HgCd3Se2Te2 (R3m), fixed HgZn3Se2Te2 cell | LDA | theoretical VBM–CBM gap 0.00 eV
perovskite potassium zinc fluoride, +2.4% (110) biaxial strain, out-of-plane dimension fixed | PBEsol | theoretical VBM–CBM gap 3.48 eV
FePtGa2 (P4/mmm) | PBEsol | theoretical VBM–CBM gap 0.00 eV
Ba3SrMg4 (P4/mmm), +3% uniaxial strain along [001] | r²SCAN | theoretical VBM–CBM gap 0.00 eV
hexaiodobenzene (C6I6) | GW (G0W0 from r²SCAN) | theoretical VBM–CBM gap 3.08 eV
YRhH6 (R-3m), [0001] axis strained uniaxially by -3% | PBE0 | theoretical VBM–CBM gap 2.68 eV
In3GaSe4 (P3m1), -2.4% uniaxial strain along [11-20], other dimensions held | PBE0@PBE | theoretical VBM–CBM gap 1.89 eV
Ti8SnGeN4O2 (Imm2) | r²SCAN | theoretical VBM–CBM gap 0.00 eV
VS3 (Cmcm), P = 1 GPa | TPSS | theoretical VBM–CBM gap 0.00 eV
Zn6S2Te3Se (P1) | PBEsol+D3(BJ) | theoretical VBM–CBM gap 1.04 eV
CaVS3 (Pnma) | HSEsol | theoretical VBM–CBM gap 0.00 eV
Fe4PtPdNi2 (Cmmm), P = 5 GPa | HSE06 | theoretical VBM–CBM gap 0.00 eV
NbV3CN3 (P3m1) | r²SCAN | theoretical VBM–CBM gap 0.00 eV
Mg5ZnSTe5 (P3m1) | PBEsol | theoretical VBM–CBM gap 1.45 eV
NiAgIn4 (P4/mmm) | r²SCAN+rVV10 | theoretical VBM–CBM gap 0.00 eV
GaAlS3 (Cmc2_1) | HSE12 | theoretical VBM–CBM gap 3.83 eV